Formula	Space group	Theory	Shear modulus (Hill average) [GPa]	Young's modulus (Hill average) [GPa]	Poisson's ratio (Hill average)
C$_{20}$H$_{28}$F$_2$O$_4$	P2$_1$/c, no. 14	r2SCAN+D3(BJ)	5.76	14.77	0.281